First-principles data

Within ωB97M-V//ωB97X-D3(BJ), the Sc(OH) + O channel of gas-phase ScO(OH) dissociation (remark: not checked against measurements; spin-contaminated) is found to have a bond dissociation energy at 0 K of 6.54 eV.
the gas-phase dissociation MoCl4(PMe3)2 → MoCl3(PMe3)2 + Cl was studied in r2SCAN-D4//ωB97X-D3(BJ) (remark: not checked against measurements), where its bond dissociation energy at 0 K equals 3.35 eV.
Within B2GP-PLYP-D3(BJ)//ωB97X-D3(BJ), cleavage of the Fe(CO)3–NH3 bond in gas-phase Fe(CO)3(NH3) (remark: not checked against measurements; spin-contaminated) is found to have a bond dissociation energy at 0 K of 0.85 eV.
cleavage of the WCl2–OH bond in gas-phase WCl2(OH) was studied in PBE0-D3(BJ)//ωB97X-D3(BJ) (remark: not checked against measurements; a ground state's spin is unsure), where its bond dissociation energy at 0 K equals 4.76 eV.
cleavage of the SbH2–NH2 bond in gas-phase SbH2(NH2) was studied in B2GP-PLYP-D3(BJ)//ωB97X-D3(BJ) (remark: not checked against measurements), where its bond dissociation energy at 0 K equals 2.51 eV.
Within B2GP-PLYP-D3(BJ)//ωB97X-D3(BJ), cleavage of the Ru(O2CH)–O2CH bond in gas-phase Ru(O2CH)2 (remark: not checked against measurements) is found to have a bond dissociation energy at 0 K of 4.58 eV.
the gas-phase dissociation BMe2(OSiH3) → BMe(OSiH3) + CH3 was studied in B2GP-PLYP-D3(BJ)//ωB97X-D3(BJ) (remark: not checked against measurements), where its bond dissociation energy at 0 K equals 4.25 eV.
Within PBE0-D3(BJ)//ωB97X-D3(BJ), the gas-phase dissociation SiI(NMe2)2 → SiI(NMe2) + NMe2 (remark: not checked against measurements) is found to have a bond dissociation energy at 0 K of 2.06 eV.
Within B2GP-PLYP-D3(BJ)//ωB97X-D3(BJ), the gas-phase dissociation BMe(PH3) → BMe + PH3 (remark: not checked against measurements; a ground state's spin is unsure) is found to have a bond dissociation energy at 0 K of 0.24 eV.
the WF4 + Cl channel of gas-phase WF4Cl dissociation was studied in r2SCAN-D4//ωB97X-D3(BJ) (remark: not checked against measurements), where its bond dissociation energy at 0 K equals 3.49 eV.
Within B2GP-PLYP-D3(BJ)//ωB97X-D3(BJ), the BClI + Cl channel of gas-phase BCl2I dissociation (remark: not checked against measurements) is found to have a bond dissociation energy at 0 K of 4.94 eV.
Within PBE0-D3(BJ)//ωB97X-D3(BJ), the Ni(NH2) + Br channel of gas-phase NiBr(NH2) dissociation (remark: not checked against measurements) is found to have a bond dissociation energy at 0 K of 3.73 eV.
the gas-phase dissociation Zr(iPr)Cl3 → ZrCl3 + iPr was studied in PBE0-D3(BJ)//ωB97X-D3(BJ) (remark: not checked against measurements), where its bond dissociation energy at 0 K equals 2.60 eV.
the gas-phase dissociation SiH(NH2)3 → SiH(NH2)2 + NH2 was studied in CCSD(T)//ωB97X-D3(BJ) (remark: not checked against measurements), where its bond dissociation energy at 0 K equals 4.75 eV.
Within B2GP-PLYP-D3(BJ)//ωB97X-D3(BJ), the gas-phase dissociation Sn(allyl)Me3 → Sn(allyl)Me2 + CH3 (remark: not checked against measurements) is found to have a bond dissociation energy at 0 K of 2.88 eV.
Within CCSD(T)//ωB97X-D3(BJ), the gas-phase dissociation VO(OiPr) → V(OiPr) + O (remark: not checked against measurements; some of this molecule's thresholds have a large triples correction) is found to have a bond dissociation energy at 0 K of 6.71 eV.
the gas-phase dissociation AlMe2(CH2SiMe3) → AlMe2 + CH2SiMe3 was studied in r2SCAN-D4//ωB97X-D3(BJ) (remark: not checked against measurements), where its bond dissociation energy at 0 K equals 3.34 eV.
Within r2SCAN-D4//ωB97X-D3(BJ), the gas-phase dissociation PMe2Ph → PMePh + CH3 (remark: not checked against measurements) is found to have a bond dissociation energy at 0 K of 2.64 eV.
cleavage of the HfCl2(NH2)–NH2 bond in gas-phase HfCl2(NH2)2 was studied in ωB97M-V//ωB97X-D3(BJ) (remark: not checked against measurements), where its bond dissociation energy at 0 K equals 4.63 eV.
Within r2SCAN-D4//ωB97X-D3(BJ), the gas-phase dissociation SiH3(OEt) → SiH2(OEt) + H (remark: not checked against measurements) is found to have a bond dissociation energy at 0 K of 3.72 eV.
the gas-phase dissociation SiEt(OMe)2 → SiEt(OMe) + OCH3 was studied in ωB97M-V//ωB97X-D3(BJ) (remark: not checked against measurements), where its bond dissociation energy at 0 K equals 3.17 eV.
the HfCl3(AsH3) + Cl channel of gas-phase HfCl4(AsH3) dissociation was studied in r2SCAN-D4//ωB97X-D3(BJ) (remark: not checked against measurements), where its bond dissociation energy at 0 K equals 5.10 eV.
Within PBE0-D3(BJ)//ωB97X-D3(BJ), the gas-phase dissociation Ir(hfac)(CO)2 → Ir(CO)2 + hfac (hfac: hexafluoroacetylacetonato) (remark: not checked against measurements) is found to have a bond dissociation energy at 0 K of 4.69 eV.
Within CCSD(T)//ωB97X-D3(BJ), the gas-phase dissociation MgCpH → MgH + Cp (remark: not checked against measurements) is found to have a bond dissociation energy at 0 K of 3.75 eV.
the gas-phase dissociation Mo(CO)4(SMe2) → Mo(CO)4 + Me2S was studied in ωB97M-V//ωB97X-D3(BJ) (remark: not checked against measurements), where its bond dissociation energy at 0 K equals 1.36 eV.
the TeI3 + I channel of gas-phase TeI4 dissociation was studied in PBE0-D3(BJ)//ωB97X-D3(BJ) (remark: not checked against measurements), where its bond dissociation energy at 0 K equals 1.15 eV.
Within B2GP-PLYP-D3(BJ)//ωB97X-D3(BJ), the gas-phase dissociation Pd(O2CH)2 → Pd(O2CH) + O2CH (remark: not checked against measurements) is found to have a bond dissociation energy at 0 K of 3.47 eV.
Within B2GP-PLYP-D3(BJ)//ωB97X-D3(BJ), the gas-phase dissociation SiCpH2 → SiH2 + Cp (remark: not checked against measurements) is found to have a bond dissociation energy at 0 K of 2.13 eV.
Within B2GP-PLYP-D3(BJ)//ωB97X-D3(BJ), the gas-phase dissociation SbCl2(NHMe) → SbCl2 + NHMe (remark: not checked against measurements) is found to have a bond dissociation energy at 0 K of 2.65 eV.
Within r2SCAN-D4//ωB97X-D3(BJ), the gas-phase dissociation Zn(OH)(dmap) → Zn(dmap) + OH (dmap: 1-dimethylamino-2-propoxo) (remark: not checked against measurements) is found to have a bond dissociation energy at 0 K of 4.19 eV.
the dissociation of gaseous In(O2CH) into In and O2CH was studied in r2SCAN-D4//ωB97X-D3(BJ) (remark: not checked against measurements), where its bond dissociation energy at 0 K equals 4.24 eV.
Within ωB97M-V//ωB97X-D3(BJ), the SiF2 + Br channel of gas-phase SiF2Br dissociation (remark: not checked against measurements) is found to have a bond dissociation energy at 0 K of 1.69 eV.